First-principles data

With HSE06, we obtain for a defect pair of Mg replacing Al and F replacing O in theta-Al2O3 (ground-state configuration in each charge state) (remark: not checked against measurements) a relaxation volume in charge state 0 of 5.7 Å3, a slope of the defect formation energy versus biaxial strain in the (001) plane (tensile positive) for charge state 0 of -125 meV/% and a slope of defect formation energy vs. axial tensile strain, uniaxial stress in the [100] direction, q = 0 of -24 meV/%.